Calculated properties

compound  symmetry  case  functional  remark  result
Ni₅Mn₂Fe₅  No. 12  -  DFT-HSE06  -  calculated bandgap 0.00 eV
MnAuAg  I4mm  -  MS-PBEl  -  net spin moment 1.40 μB/atom
Mo₂TlO₂Cl₇  No. 2  neutral vacant oxygen site (site 1 of 2), 24 atoms/cell  DFT-PBEsol  doubtful: the result may have an error that comes from the set-up or the analysis  max. atomic spin moment ms 1.983 Bohr magnetons
Ca₇Ba₂Se₃Te₆  No. 8  -  rev-vdW-DF2  doubtful: it includes the strain energy of another functional's geometry  mixing energy relative to Ca₃SeTe₂ and Ba₃SeTe₂ in the P3̄m1 structure 39.97 meV per atom
Sc₅S₂  No. 15  -  DFT-r2SCAN  -  a 14.95 Å; lattice parameter b 6.067 Å; cell length c 6.318 Å; D_calc 3.381 g/cc; mean NN distance 2.587 Å; cell angle beta (conventional cell) 97.81 degrees
Ca₆LiNa₂N₃Te₃  No. 12  -  DFT-HSE06  -  average distance between Li and its 2 nearest neighbours 2.113 Å; average distance between Na and its 2 nearest neighbours 2.390 Å
Mg₂BaGe₂  -  (100) thin film, ≈9 Å thick, Mg → Al substitution at the outermost Mg sites  DFT-PBEsol  -  electron work function 3.32 eV
V4AlSe8  F-43m  Mo substituting for V, 1 in 8  DFT-r2SCAN  doubtful: the cells may be in different spin or electronic states, so their differences needn't come from the stated change  DOS within ~0.4 eV of EF 0.229 states/eV per atom; spin polarisation in the vicinity of the Fermi level 33.06 %; M_tot per cell 10.93 Bohr magnetons; max. atomic spin moment ms 1.840 Bohr magnetons
Pt₃IrGe₄  No. 6  -  r²SCAN-L  -  DOS within ~0.4 eV of EF 0.272 states/eV per atom
PtV₄MnC₂  No. 71  -  AM05  doubtful: it includes the strain energy of another functional's geometry  formation energy -0.48 eV per atom
CaCu2Al2  I4/mmm  neutral Al vacancy (4-fold site), 30-atom cell, from the pure elements  DFT-r2SCAN  -  formation energy 1.75 eV
Be₂LiNaP₂  No. 164  neutral vacant lithium site, supercell size: 54 atoms, reference: pure elements  PET-MAD-S 1.6 (machine-learned potential)  -  formation energy 1.87 eV
Au₂SrBa₄O₈  No. 139  neutral barium self-interstitial, supercell size: 30 atoms, reference: pure elements  MS-B86bl  doubtful: it includes the strain energy of another functional's geometry  formation energy 1.71 eV
AlCr₄Te₈  No. 216  (001) facet, thickness t = 11.1 Å  PBEsol+DMFT  -  largest lasting magnetic moment of any d shell in the paramagnetic regime 3.469 Bohr magnetons; largest unscreened (instantaneous) d-shell local moment 3.681 Bohr magnetons
Ru₂La₃  No. 167  neutral interstitial hydrogen atom, 30 atoms/cell  r²SCAN+SOC  doubtful: the cells may differ in a second way, such as a distortion that only some of them made, so their differences needn't come from the stated change  DOS within ~0.4 eV of EF 0.548 states/eV per atom
SnTeS4  Pmn21  sheet, 4 layers  TPSS  -  hole effective mass (harmonic mean over directions) 0.562 m_0